First-principles data

Task: estimate the DFT (r2SCAN) result for TlAg2Ga3Al4S12 (P2_1) (temperature: 300).
Answer: four-phonon (4ph) share of scattering among the phonons responsible for heat transport at 300 K from the Peierls–Boltzmann equation in r2SCAN 16.0 % and cutoff MFP giving half of the total lattice thermal conductivity at 300 K by the BTE with the r2SCAN meta-GGA 12.4 nm